Nb5WC3N3 (space group P3m1, no. 156) by PBEsol → density of states N(E) averaged over approximately E_F ± 0.4 eV 0.356 states/eV per atom, modulus of rigidity (Hill average) 191.2 GPa, Young's modulus (Voigt–Reuss–Hill average) 482.4 GPa, elastic stiffness coefficient c11 616.6 GPa, elastic stiffness coefficient c12 207.2 GPa, elastic stiffness coefficient c13 178.5 GPa
Ti3TeSe (space group Cmcm, no. 63) by HSE12 → density of states N(E) averaged over approximately E_F ± 0.4 eV 0.361 states/eV per atom
Pt5S3Se5Te2 (space group P3m1, no. 156) by HSE06+D3(BJ) (remark: doubtful: it relaxed to a cell whose proportions differ from the given one's by over 8%) → density of states N(E) averaged over approximately E_F ± 0.4 eV 0.188 states/eV per atom
NiPtPd8Bi2 (space group C2/m, no. 12), at 4.5 GPa by PBEsol → density of states N(E) averaged over approximately E_F ± 0.4 eV 0.853 states/eV per atom
Cd5HgO6 (space group C2/m, no. 12) by optB88-vdW (remark: doubtful) → density of states N(E) averaged over approximately E_F ± 0.4 eV 0.291 states/eV per atom
Ca8Cd3Ag (space group P422, no. 89) by PBEsol → density of states N(E) averaged over approximately E_F ± 0.4 eV 0.866 states/eV per atom, modulus of rigidity (Hill average) 11.00 GPa, Young's modulus (Voigt–Reuss–Hill average) 29.25 GPa, elastic stiffness coefficient c11 40.96 GPa, elastic stiffness coefficient c12 25.46 GPa, elastic stiffness coefficient c13 22.42 GPa
Hf2AlN (space group C2/m) by BEEF-vdW → density of states N(E) averaged over approximately E_F ± 0.4 eV 0.367 states/eV per atom
MnSn4 (space group Fmmm) by optPBE-vdW → density of states N(E) averaged over approximately E_F ± 0.4 eV 0.602 states/eV per atom, largest atomic spin magnetic moment 2.824 μ_B
W2InGaO8 (space group Imm2, no. 44), at 3 GPa by WC → density of states N(E) averaged over approximately E_F ± 0.4 eV 0.442 states/eV per atom
Hf3ZrV2N6 (space group P-6m2, no. 187), on the lattice of Hf3ZrNb2N6 by LDA → density of states N(E) averaged over approximately E_F ± 0.4 eV 0.544 states/eV per atom
Rh3As2 (space group P-4m2, no. 115) by SCAN → density of states N(E) averaged over approximately E_F ± 0.4 eV 0.545 states/eV per atom
VCr (space group Pm-3m, no. 221) by HSE06 → density of states N(E) averaged over approximately E_F ± 0.4 eV 0.812 states/eV per atom
Mg4Pt3AuAlGa (space group P1) by r²SCAN → density of states N(E) averaged over approximately E_F ± 0.4 eV 0.297 states/eV per atom, Γ-point frequency of the computational cell's topmost phonon branch 409.1 cm-1, mixing energy relative to Mg4Pt3AuGa2 and Mg4Pt3AuAl2 in the C2 structure -0.749 meV atom⁻¹
Cu2In (space group C2/c, no. 15) by r2SCAN+rVV10 → density of states N(E) averaged over approximately E_F ± 0.4 eV 0.268 states/eV per atom
SnP2 (space group Pa-3, no. 205) by r²SCAN → density of states N(E) averaged over approximately E_F ± 0.4 eV 0.192 states/eV per atom
YAg2In (space group I4/mmm, no. 139) by LDA → density of states N(E) averaged over approximately E_F ± 0.4 eV 0.376 states/eV per atom
Ta2NbCN2 (space group Cm, no. 8) by HISS → density of states N(E) averaged over approximately E_F ± 0.4 eV 0.342 states/eV per atom, mixing energy relative to Ta2NbN3 and Ta2NbC3 in the Amm2 structure -10.90 meV atom⁻¹
BaAgSn (space group C2, no. 5) by rev-vdW-DF2 → density of states N(E) averaged over approximately E_F ± 0.4 eV 0.388 states/eV per atom
TiW3S6Te2 (space group P3m1, no. 156) by r2SCAN+D3(BJ) → density of states N(E) averaged over approximately E_F ± 0.4 eV 0.170 states/eV per atom
LaGdLu2Co4Si4 (space group Imm2) by PBEsol+SOC → density of states N(E) averaged over approximately E_F ± 0.4 eV 0.819 states/eV per atom, largest atomic spin magnetic moment 6.789 μ_B, max. abs. orbital moment on a single atom 0.038 μ_B, mixing energy relative to LaLuCo2Si2 and GdLuCo2Si2 in the Imma structure 6.569 meV atom⁻¹
Mo2RuIr5Al4 (space group I4/mmm, no. 139) by r²SCAN → density of states N(E) averaged over approximately E_F ± 0.4 eV 0.286 states/eV per atom, Γ-point frequency of the computational cell's topmost phonon branch 397.3 cm-1
corundum-type Ti2O3 (space group R-3c) by PBEsol → density of states N(E) averaged over approximately E_F ± 0.4 eV 0.583 states/eV per atom, Γ-point frequency of the computational cell's topmost phonon branch 540.5 cm-1
AlB2-type niobium diboride (space group P6/mmm, no. 191) by TPSS → density of states N(E) averaged over approximately E_F ± 0.4 eV 0.351 states/eV per atom
NiCuZnAl (space group Cmm2) by WC → density of states N(E) averaged over approximately E_F ± 0.4 eV 0.359 states/eV per atom